Calculations on Zr$_{4}$Au$_{3}$In intermetallic [No. 123] with HSE06 yield a calculated band gap E$_{g}$ of 0.0 eV.
With r2SCAN, we obtain for CuIn4P4Se [R3m] a lowest zone-center optical phonon frequency (negative if imaginary) of 32.29 cm-1.
With PBEsol+D3, we obtain for Ba2AuP [Fm-3m] (+1.5% biaxial strain in the (111) plane, other dimensions held) an E$_{strain}$ of 4.083 meV/atom and a mean biaxial stress (tension positive) of 1.470 GPa.
With HSE06, we obtain for Al4PAsSb2 [R3m] (+2.4% shear strain between [1-100] and [11-20]) a nearest-neighbor distance averaged over all atoms of 2.491 Å, a shortest Sb–neighbor distance in the first coordination shell of 2.591 Å and a longest Sb–neighbour distance in the first coordination sphere of 2.659 Å.
Calculations on Li$_{2}$PdH$_{6}$ (lithium palladium hydride) [No. 225] with sX-LDA yield a calculated band gap E$_{g}$ of 2.3 eV.
Calculations on ordered In$_{0.25}$Al$_{0.75}$P [No. 156] (under +2.25% shear between [0001] and [1$\bar{1}$00]) with HISS yield a calculated direct band gap of 2.864 eV.
With HSE06, we obtain for Sc$_{2}$Hf$_{2}$O$_{7}$ (scandium hafnium oxide) [No. 227] a calculated direct band gap of 3.675 eV.
Calculations on BaSc$_{2}$As$_{2}$ (barium scandium arsenide) [No. 139] with PBEsol yield a resistivity ρ at 300 K of 55 μΩ-cm.